compound & space group & case & method & ¹H HFC A$_{xx}$ (principal value of smallest magnitude) [MHz] & intermediate-magnitude principal value of the ¹H hyperfine tensor [MHz] & ¹H HFC A$_{zz}$ (principal value of largest magnitude) [MHz] \\
\hline
zinc-blende SiGe & F-43m & vacancy of Si next to interstitial H, an ordered alloy, charge 0, spin 1/2, about Cs symmetry, nucleus: H with 1 Ge at 1.54 Å, part of the defect, 2.82 Å from the atom with the most spin & DFT-HSE06 & -2.63 & -3.57 & 6.48 \\